According to GGA-PBEsol, Sc₄NS (space group C2/m) has an average volume per atom of 17.8 Å³/atom.
At the PET-MAD-S 1.6 (machine-learned potential) level, Hf₂Zr₂MoWIr₂ (space group P4̄m2) shows an average volume per atom of 17.8 Å³/atom.
At the GGA-PBEsol level, Y4Sn3Si5 (space group C2) shows an average volume per atom of 22.3 Å³/atom.
According to GGA-PBEsol, Cr₂AlC (chromium aluminum carbide) (space group R3̄m) has an average volume per atom of 11.0 Å³/atom.